Simulation summary

the reaction CHCCHCHCHC* → CCHCHCHC* + CH* on Ru/Si-terminated CsCl-type RuSi(110) was studied in rev-vdW-DF2 (remark: not checked against measurements), where its energy of reaction with all species adsorbed separately equals 0.52 eV.
Within rev-vdW-DF2//r2SCAN+rVV10, the reaction [C4H10N]* + MoCl5 → Cl* + [C4H10N]MoCl4 at a full inhibitor layer of butylamine (bound by BuNH2 → C4H10N* + ½ H2; 5.6 per nm²) on pristine (100) surface of TiN (slab cell with a surface area of 1.78 nm²) (remark: not checked against measurements; in the adsorbed product the ligand only bridges to the surface) is found to have a reaction energy with the products still adsorbed, referenced to the separated reactants of -1.29 eV.
Within optB88-vdW//rev-vdW-DF2, the reaction Si3H8* + Cl* → SiH3SiH2SiH2* + HCl* on Ni/Si-terminated NiSi(010) (axes b < a < c) (remark: not checked against measurements; an adsorbate has partly split) is found to have an energy of reaction with all species adsorbed separately of 1.08 eV.
CH3* dissociation to CH2* and H* on the Ir(111) surface at a precoverage of 7.8 CH3 nm⁻² (lateral cell area: 1.03 nm²) was studied in optB88-vdW//rev-vdW-DF2 (remark: not checked against measurements; the layer rearranges into a higher form than its reference, and a lower one may exist; an adsorbed state may be short-lived), where its energy of reaction with all species adsorbed separately equals 0.12 eV.
the conversion of RhCl(PF3)2* + SiH3* to Rh(PF3)2* + SiH3Cl* on the Si-terminated (011) slab of RhSi in the MnP structure (unit cell with b < a < c) was studied in RPBE//rev-vdW-DF2 (remark: this method puts whole depositions too far uphill), where its energy of reaction with all species adsorbed separately equals 0.67 eV.
Within r2SCAN+rVV10//rev-vdW-DF2, the dissociation of adsorbed Al(N(CH3)2)F2 into adsorbed AlF2 and adsorbed N(CH3)2 on Al/Rh-terminated RhAl(110) (remark: this method puts whole depositions too far uphill) is found to have an energy of reaction with all species adsorbed separately of 0.42 eV.
The reaction Mo(NMe2)4 → Mo(NMe2)3* + NMe2* (Mo(NMe2)4 = tetrakis(dimethylamido)molybdenum) at a full inhibitor layer of aniline (bound by aniline → C6H6N* + ½ H2; 2.0 per nm²) on clean (110) facet of W (slab cell with a surface area of 1.48 nm²) was studied in r2SCAN+rVV10 (remark: not checked against measurements; a product has no bond to the surface, and might desorb), where its reaction energy with the products still adsorbed, referenced to the separated reactants equals -0.02 eV.
the dissociation of adsorbed MoO2F into adsorbed MoO2 and F on Si-precovered Mo(110) (16.9 Si atoms per nm²) (lateral cell area: 1.12 nm²) was studied in optB88-vdW//rev-vdW-DF2 (remark: this method puts whole depositions too far uphill; the surface itself rearranges; the layer rearranges into a higher form than its reference, and a lower one may exist; an adsorbed state may be short-lived), where its energy of reaction with all species adsorbed separately equals -0.38 eV.
BN_ads → B_ads + N_ads on the (111) surface of rhodium was studied in r2SCAN+rVV10//rev-vdW-DF2 (remark: not checked against measurements; the slab's lower magnetic state isn't used), where its energy of reaction with all species adsorbed separately equals -0.35 eV.
Within HSE06-D3(BJ)//r2SCAN+rVV10, the reaction SiHCl(g) → SiHCl* (addition to dangling bonds; the Si atom bridges the two sites) at neighbouring atoms of two dimers in one row (bare Ge and bare Ge) on bare Si(001)-2×1 surface (lateral cell area of 2.36 nm²) (remark: not checked against measurements; a state with two lone dangling bonds may have a lower, spin-polarized form) is found to have a reaction energy ΔE, separated reactants → product of -2.87 eV.
Within RPBE//rev-vdW-DF2, cleavage of hydrogen from surface-bound CH3C(CH2)NH2, with CH3C(CH)NH2 and H both staying adsorbed, on CoSi2(111) terminated by silicon (remark: not checked against measurements) is found to have an energy of reaction with all species adsorbed separately of 0.04 eV.
Within RPBE//rev-vdW-DF2, the splitting of SiBrN(CH3)2* into N(CH3)2* and SiBr* on the TaSi2(10-12) surface with silicon as the outermost layer (remark: not checked against measurements) is found to have an energy of reaction with all species adsorbed separately of -0.26 eV.
The reaction Mo(NtBu)2(NMe2)2 → Mo(NtBu)(NMe2)2* + NtBu* (Mo(NtBu)2(NMe2)2 = bis(tert-butylimido)bis(dimethylamido)molybdenum) on bare Ru(0001) (1.57 nm² cell) was studied in r2SCAN+rVV10 (remark: not checked against measurements; other bonds change too), where its reaction energy with the products still adsorbed, referenced to the separated reactants equals -5.53 eV.
the cleavage of adsorbed C2H4 into adsorbed CH2CH and one H adatom on the Si-terminated (021) face of TiSi2 in the C49 structure (lattice constants ordered a < c < b) was studied in rev-vdW-DF2 (remark: not checked against measurements), where its energy of reaction with all species adsorbed separately equals -0.06 eV.
Within RPBE//rev-vdW-DF2, the reaction Ni(tmeda)Cl* → Ni(tmeda)* + Cl* on Al/Ni-terminated NiAl(110) (tmeda: tetramethylethylenediamine) (remark: this method puts whole depositions too far uphill) is found to have an energy of reaction with all species adsorbed separately of 0.00 eV.
Within rev-vdW-DF2//r2SCAN+rVV10, the reaction Ru(C6H6)(chd·H)* + H2 → RuH(C6H6)* + chd·H2 on amorphous Si3N4 with 4.3 NH2 and 4.3 NH per nm², carrying the product of N-H* + Ru(C6H6)(chd) → N-Ru(C6H6)(chd·H)* (slab cell with a surface area of 1.16 nm²) (remark: not checked against measurements; its edge-sharing tetrahedra may be unusually reactive; one patch of a glass that a learned potential made; other bonds change too; the precursor's own reaction is doubtful; the slab has a lower form) is found to have a reaction energy with the products still adsorbed, referenced to the separated reactants of -0.35 eV, a reaction energy between isolated reactants and isolated products of 1.83 eV and a reaction energy for desorption of the gaseous product of 2.18 eV.
the reaction C2H4* → 2 CH2* on Si-terminated TiSi(210) (axes b < c < a) was studied in RPBE//rev-vdW-DF2 (remark: not checked against measurements), where its energy of reaction with all species adsorbed separately equals -0.13 eV.
Within optB88-vdW//rev-vdW-DF2, the reaction Al(CH3)* + H* → Al* + CH4* on Al-terminated θ-CuAl2(001) (remark: this method puts whole depositions too far uphill) is found to have an energy of reaction with all species adsorbed separately of -0.36 eV.
the elementary step C2H6* → C2H5* + H* at the Hf/N-terminated (100) surface of HfN was studied in rev-vdW-DF2 (remark: not checked against measurements; the program warned about an electronic state), where its energy of reaction with all species adsorbed separately equals -0.14 eV.
Within rev-vdW-DF2//r2SCAN+rVV10, the reaction N-H* + Hf(NMe2)4 → N-Hf(NMe2)3* + HNMe2 (Hf(NMe2)4 = tetrakis(dimethylamido)hafnium) on (3 NH2 + 1 NH3) per 4 top Al atoms on AlN(0001) (slab cell with a surface area of 1.00 nm²) (remark: not checked against measurements; includes a surface proton's move; the gaseous product is hardly bound there; the polar slab has an unscreened field) is found to have a reaction energy with the products still adsorbed, referenced to the separated reactants of 0.12 eV.
Within rev-vdW-DF2, F–H bond scission of HF* to F* + H* over the Si termination of tetragonal WSi2(112) (remark: not checked against measurements) is found to have an energy of reaction with all species adsorbed separately of -2.08 eV.
SiCH3(ads) + H(ads) → CH4(ads) + Si(ads) on Si-terminated NiSi2(111) was studied in r2SCAN+rVV10//rev-vdW-DF2 (remark: not checked against measurements), where its energy of reaction with all species adsorbed separately equals 0.17 eV.
The reaction H* + H* → H2(g) (recombinative desorption) at neighbouring atoms of two dimers in one row (Ge-H and Ge-H) on otherwise clean Ge(001)-2×1, with one P atom as the first atom's partner in its dimer (2.56 nm² cell) was studied in HSE06-D3(BJ)//r2SCAN+rVV10 (remark: not checked against measurements; its electronic state is in doubt), where its E_rxn to fully separated products equals 1.41 eV and its energy cost of desorbing the gaseous product from the surface equals 0.04 eV.
Within RPBE//rev-vdW-DF2, the reaction Mo(N(CH3)2)2* + H* → Mo(N(CH3)2)* + HN(CH3)2* on Si-terminated tetragonal MoSi2(112) (remark: this method puts whole depositions too far uphill) is found to have an energy of reaction with all species adsorbed separately of 0.48 eV.